DFT results

trigonal bismuth telluride iodide (BiTeI) (space group P3m1), ultrathin sheet, 1L nanosheet by LDA (remark: doubtful) → conduction band minimum below the vacuum level 4.51 eV